Computed values

Compound  Space group  Case  Method  Remark  Result
Si(100)-(2×1), with one NH2 and one H on each dimer, and every NH2 on the same side of the row  -  gain peak (mostly the antisymmetric N-H stretch of weakly hydrogen-bonded NH2 bonded to Si) in the infrared difference spectrum (after less before, reacting groups only, field normal to the surface, 20 cm-1 line width) of the step N-H* + SiMe3(NMe2) → N-SiMe3* + HNMe2, 1.2 nm² cell  r2SCAN+rVV10  not checked against measurements; the product may have lower forms  IR intensity increase ΔI per cell, as one line of the same peak height 3.8 km/mol
B on Si's site with added H near the interface of SiO2 on Si(001) (model 3)  -  7.7 Å into the Si from interface 1  r²SCAN  one site in one model; not checked against measurements  energy required to remove the H atom to a free neutral atom at fixed defect charge -1 1.21 eV; energy gained on binding a free hydrogen atom when the Fermi level lies at the valence band maximum of silicon 2.17 eV; binding energy Eb with respect to a free H atom (EF at Si mid-gap, Eb > 0 if bound) 1.79 eV; Eb vs. free H atom (EF = EC of Si, positive if bound) 1.41 eV
indium monophosphide  F-43m  V_In at the P core of the 30° Shockley partial dislocation, Burgers vector 1/6⟨112⟩, line along ⟨110⟩, glide plane (111), core structure: glide set, with its core atoms paired along the line, one defect per 16.7 Å of line  dielectric-dependent r2SCAN hybrid on r2SCAN geometries  the same calculation in r2SCAN missed its lab check in Si; includes the potential of a charged line, which depends on the cell; a neighbour fills the vacancy at the core or in the bulk  segregation energy to the dislocation for charge state +1, sign chosen so that positive means attraction 0.99 eV
the reaction SiH3N(CH3)2* → SiH2N(CH3)2* + H* on Si-terminated tetragonal WSi2(112) precovered with 18.5 W per nm²  -  1.24 nm² cell  harmonic transition-state theory on rev-vdW-DF2  this method missed its lab check on clean surfaces' barriers; a pose with a barely broken bond is lower; an adsorbed state may be short-lived; it may split as it lands; the saddle has no imaginary mode on a rigid slab; the layer is metastable; may be too fast, as any rise to the separated fragments isn't counted  lg(k_fwd/s⁻¹) at 200 °C 11.5; lg(k_fwd/s⁻¹) at 300 °C 11.8; lg(k_fwd/s⁻¹) at 400 °C 12.0
ordered In0.5Ga0.5As  -  PKA on the As sublattice, CuAu-ordered zinc blende structure, bonded to 2 Ga and 2 In, 144-atom cell at 0 K, kicked along [1 -0.03 0.14], 47° from pointing at a bonded neighbour, on a line that passes 1.8 Å from the Ga atom 4.5 Å ahead  r2SCAN molecular dynamics  not checked against measurements  stored energy E_stored of the relaxed displacement damage from a primary knock-on atom of 11.9 eV 5.54 eV
non-crystalline In-Zn oxide of metal composition In:Zn = 1:2  -  O atom (of those within 4 Å) whose 1s level changes most at interstitial H (charge -1)  HSE06 ΔSCF on r2SCAN geometries  not checked against measurements; a learned potential made the glass; some sites may ionize in a larger cell; some sites aren't minima in HSE06; some sites include a lasting rearrangement of the glass; most sites probably have a lower form  1-standard-deviation spread of the O 1s XPS chemical shift over 28 sites 0.38 eV
gaseous IrCp(NCMe)  -  name: (acetonitrile)(cyclopentadienyl)iridium  ωB97M-V//ωB97X-D3(BJ)  -  Ir 5d weight in the excess-electron MO of the relaxed anion 56 %; C 2p weight in the excess-electron MO of the relaxed anion 30 %; N 2p weight in the excess-electron MO of the relaxed anion 11 %; r.m.s. radius of the attached electron's orbital in the geometry-optimised anion 1.9 Å
amorphous indium gallium zinc oxide with an atomic ratio of In:Ga:Zn = 2:1:2  -  O atom (bonded to 2 Ga and 1 Zn; 3.82 Å from the defect) at interstitial H (charge +1; as a hydroxyl; nearest metals Zn at 2.5 Å, In at 2.7 Å, Zn at 2.7 Å, In at 2.8 Å and In at 3.5 Å)  LAK on r2SCAN geometries  such values missed their lab check; a learned potential made the glass; includes a lasting rearrangement of the glass  electric quadrupole coupling constant C_Q of the O-17 nucleus 4.37 MHz
Si2CN4  Aea2  Re on Si's site  r²SCAN  this charge state isn't settled  QTAIM charge of the Re atom with the defect in the -1 charge state 1.52 e
ordered Mg0.25Zn0.75Se  P-43m  platinum dopant on a magnesium site, an ordered alloy  DD-RSH-CAM  -  zero-phonon transition energy for hole capture by the q = -1 defect 2.15 eV; dFC (hole capture, initial charge state -1) 0.35 eV; average phonon energy ⟨ħω⟩ for hole trapping at a defect of charge -1 18 meV; lower limit of the Huang-Rhys parameter for hole capture at q = -1 19.2; classical hole capture barrier (q = -1) 2.28 eV; photoluminescence peak energy for radiative recombination of a valence-band hole with the defect in charge state -1 1.80 eV
C2H5 adsorbed on the Mo(110) surface precovered with 10.7 × 10^14 F atoms/cm²  -  1.12 nm² cell  rev-vdW-DF2  the layer rearranges into a higher form than its reference, and a lower one may exist; the layer has a lower arrangement that the search missed  net Bader charge of the adsorbate -0.29 e; adsorption-induced work function change -0.33 eV; highest harmonic wavenumber of the adsorbate 3046 cm-1
[TiO(C2H5NO2)2(H2O)3]²⁺(aq)  -  octahedral, singlet, ligand bound by 2 carboxyl O, protonated at amine N ×2; ligand, in any protonation state: glycinate  B3LYP-D4/C-PCM with 12 explicit outer waters  -  ⟨r(Ti–O_carboxyl)⟩ 2.283 Å; mean Ti=O distance 1.631 Å; mean bond length ⟨Ti–Ow⟩ 2.053 Å; number of hydrogen bonds accepted from the solute by outer-shell water molecules 7; number of H-bonds accepted from outer-shell waters 3
interstitial H in amorphous In-Al-Zn oxide (In:Al:Zn = 3:1:2)  -  charge -1, with H bonded to Zn at 1.57 Å, Zn at 1.66 Å, and 2.31 Å from the nearest O  r²SCAN  a learned potential made the glass; this method's wavenumbers just missed their lab check  largest harmonic wavenumber of the hydrogen vibrations 1853 cm-1; QTAIM charge of H -0.40 e
4H polytype of SiC (P6₃mc) with lead substituted for 2.78% of its carbon atoms (1.3×10²¹ dopants per cm³)  -  periodic array of neutral dopants, site beside 4 Si (hexagonal), at the undoped r2SCAN lattice, site symmetry 3m, no spin-orbit coupling  LAK on r2SCAN geometries  not checked against measurements; another form is close in energy, and other methods may prefer it  theoretical ⟨E⟩ − E_VBM of the Pb p gap level 1.17 eV; theoretical lower edge of the Pb p gap level relative to the VBM 0.62 eV; theoretical upper bound of the Pb p-derived gap state, referenced to the valence band edge 1.85 eV; occupancy of the Pb p level in the band gap 100 %; Pb share of the in-gap Pb p level 33 %
NbCl5(ads) → NbCl4(ads) + Cl(ads) on NbSi2(10-12) (Si termination, I precoverage 5.2 nm⁻²)  -  1.53 nm² cell  harmonic transition-state theory on optB88-vdW//rev-vdW-DF2  the same calculation in rev-vdW-DF2 missed its lab check on clean surfaces' barriers; any barrier to entering the layer is left out; only an estimate, as no saddle converged; may be too fast, as any rise to the separated fragments isn't counted  base-10 logarithm of the reaction probability per incident gas molecule at 300 °C, if not blocked by the layer 0.0
monoclinic zirconium(IV) oxide  P21/c  complex of a hydrogen interstitial defect and an aluminum dopant on a zirconium site, charge -1, spin 1/2, about C1 symmetry, nucleus: Zr with 7 O at 2.07 to 2.32 Å, 3.32 Å from the atom with the most spin  HSE06  hardly checked against measurements for such a metal; this charge is never the stable one; the orbital term is left out, and may be large; the isotropic part lacks core polarization  axial hyperfine parameter b of ⁹¹Zr (defined by A∥ = a + 2b) -2.24 MHz
reaction Si(OSiH3)F2-OSiH3 + CH3COOH (aq, Si-O cleavage, SiO2 cluster model)  -  3 further explicit waters, etchant at 1 mol/L, associative path  ωB97M-V/C-PCM//B3LYP-D4  this method missed its lab check  free energy of the adduct intermediate relative to the isolated reactants at 25 °C 51.9 kJ mol⁻¹
clean Co(0001)  -  Cl atom (bonded to W, and to Co of the surface) of intact adsorbed WCl5, coverage 1.19 per nm²  r2SCAN on r2SCAN+rVV10 geometries  -  ground-state partial charge on Cl from Bader analysis -0.53 e; Bader charge of Cl with the core hole (hole charge included) -0.02 e; change in adsorbate Bader electron population from the ground state to the core-hole state (overestimates electron transfer) 0.72
gas-phase reaction of SiH2(CH3)(N(CH3)2) and AlH3 yielding SiH3N(CH3)2 and AlH2(CH3)  -  -  transition-state theory with Eckart tunneling on PW6B95-D3(BJ)//ωB97X-D3(BJ)  not checked against measurements  log10 of the high-pressure-limit rate constant (cm³ molecule⁻¹ s⁻¹) at 100 °C -21.0; log10 of the high-pressure-limit rate constant (cm³ molecule⁻¹ s⁻¹) at 200 °C -19.6; log10 of the high-pressure-limit rate constant (cm³ molecule⁻¹ s⁻¹) at 300 °C -18.6; log10 of the high-pressure-limit rate constant (cm³ molecule⁻¹ s⁻¹) at 400 °C -17.9
reaction Al(dmap)(CH3)* → Al(CH3)* + dmap* on Al/Cu-terminated θ-CuAl2(101)  -  dmap: 1-dimethylamino-2-propoxide  rev-vdW-DF2  this method puts whole depositions too far uphill  reaction energy for separately adsorbed reactants and products 0.49 eV
second transition state in the aqueous cleavage of the Si-Ge bond of Si(OH)2-Ge on an edge of a ten-atom cage cut from silicon and capped with H, as on a (100) face, with Si elsewhere (a cluster model of SiGe) by OH⁻  -  3 further explicit waters, etchant at 1 mol/L, associative path; at this point: Si-Ge breaks  B3LYP-D4/C-PCM  -  length of the Si–Ge bond to the leaving group 3.004 Å; imaginary-mode frequency νi (magnitude) 57 cm-1
clean Ru(0001)  -  C atom (in C5H4; bonded to 2 C, and to 3 Ru of the surface) of the adsorbed product of the step C5H5* → C5H4* + H* (earlier: Cp is adsorbed alone), coverage 0.99 per nm²  PBEsol ΔSCF on r2SCAN+rVV10 geometries  not checked against measurements; the product may have lower forms  core-level C 1s binding-energy shift (relative to C bonded to H and 2 C in gaseous CpH, C-C 1.35 to 1.46 Å, after adding the adsorbate-free surface's work function) -1.25 eV
hafnium tetrakis(dimethylamide) on bare InAs(110)  -  coverage 0.64 per nm², intact  r2SCAN+rVV10  -  shortest bond from adsorbate Hf to surface As 2.97 Å; shortest bond from adsorbate N to surface In 2.31 Å; largest-magnitude change in Hf-N bond length on adsorption (signed) 0.159 Å; largest-magnitude change in C-N bond length on adsorption (signed) 0.024 Å
β-gallium sesquioxide  C2/m  complex of a gallium vacancy defect and a sulfur dopant on an oxygen site, on the Ga site with 4 O neighbours at a mean 1.84 Å and the O site with 3 Ga neighbours at a mean 1.87 Å, net spin 1 μB at charge 0 and 0 μB at charge -1  HSE06  the same atoms are lower as another defect; the host also self-traps holes; such values missed their lab check  luminescence band width at 0 K for capture of a hole by the defect with charge -1 0.48 eV
HfSiO4  I41/amd  Ni on Si's site  HSE06  this method missed its lab check on levels  FWHM at 300 K of the luminescence from electron capture by a centre of charge -1 0.72 eV
O on N's site with added H near the interface of pseudomorphic Al0.25Ga0.75N on GaN(0001)  -  3.4 Å into the Al0.25Ga0.75N from interface 1, the Ga face, (0001), of GaN against Al0.25Ga0.75N  r²SCAN  one site in one model; its depth differs with its charge; the same calculation in HSE06 missed its lab check  trap energy ET − EV for the +2/0 transition, with respect to the GaN valence band 1.84 eV
clean m-HfO2(-111)  -  surface Hf atom (bonded to 5 O, and to F of the adsorbate; 1.0 Å below the adsorbate-free surface's top heavy atom) beside the adsorbed product of the step WF5* → WF4* + F* (earlier: WF6 dissociates at its bond to F), coverage 0.76 per nm²  PBEsol ΔSCF on r2SCAN+rVV10 geometries  its lab check passed, but had no case like this; the product may have lower forms; less sure for a transition metal in a compound  ΔBE(Hf 4f7/2) vs. the substrate peak 0.44 eV
amorphous indium gallium zinc oxide with an atomic ratio of In:Ga:Zn = 1:4:1  -  O atom (bonded to 1 In, 1 Ga and 1 Zn; 3.89 Å from the defect) at an O vacancy holding one H (charge -1; as H on metal; the missing O was bonded to 1 In, 1 Ga and 2 Zn; nearest metals Zn at 1.9 Å, Zn at 2.0 Å, Ga at 2.2 Å, In at 2.2 Å and Ga at 3.4 Å)  HSE06 on r2SCAN geometries  such values missed their lab check; a learned potential made the glass; metals trap two of the electrons, and in HSE06 such forms are almost never as stable as charge +1; includes a lasting rearrangement of the glass  electric quadrupole coupling constant C_Q of the O-17 nucleus 5.84 MHz
aluminium nitride  -  complex of a zirconium dopant on an aluminum site and an yttrium dopant on an aluminum site, charge -1, spin 1, about Cs symmetry, nucleus: Al with 4 N at 1.83 to 1.90 Å, 3.2 Å from the atom with the most spin, mean of 2 alike  PBEsol on HSE06 geometries  sensitive to the k-mesh  atomic spin population (Voronoi partitioning) 0.016 electrons
amorphous indium gallium zinc oxide with an atomic ratio of In:Ga:Zn = 1:1:4  -  O atom (of those within 4 Å) whose 1s level changes most at an O vacancy (charge 0)  HSE06 ΔSCF on r2SCAN geometries  not checked against measurements; a learned potential made the glass; some sites may ionize in a larger cell; some sites include a lasting rearrangement of the glass  ΔEB(O 1s) relative to the O average in the defect-free film (mean of 25 sites) 0.01 eV; lowest of 25 site-resolved oxygen 1s binding-energy shifts, with the oxygen mean in the defect-free film taken as zero -0.62 eV; ΔBE(O 1s) relative to the O mean in the defect-free film (max of 25 sites) 0.73 eV; 1-standard-deviation spread of the O 1s XPS chemical shift over 25 sites 0.37 eV; ΔBE(O 1s) vs. the defect-free film's O mean, avg. of the 5 sites bonded to 1 Ga + 3 Zn 0.14 eV; ΔBE(O 1s) vs. the defect-free film's O mean, avg. of the 3 sites bonded to 2 In + 2 Zn 0.29 eV
short-circuited Ag(111)/Hf0.5Zr0.5O2(001)/Ag(111) capacitor with a polar Pca2_1 film  -  8 cation planes thick, ordered alloy, fcc Ag strained to fit the film, abrupt single-domain model, polarization counted from cubic fluorite, polarized from bottom to top, with one O moved from the film's outermost layer into the electrode at the top interface, one per 79 Å², neutral cell  r2SCAN+rVV10  not checked against measurements  electrons transferred from defect to bottom-electrode atoms (Bader) -0.02; excess Bader electron count due to the defect, summed over the top electrode's own atoms -0.16; Bader atomic charge of the relocated O -1.04 e; depth of the moved O beyond the electrode's first metal plane 1.01 Å
Si on Zr's site in amorphous Ni50Zr50  -  mean over sites  r²SCAN  not checked against measurements; a learned potential made the glass; only 1 site gave a value; sites were chosen for an easy hop of the host's atom  hopping barrier to a neighbouring vacant Zr site 0.47 eV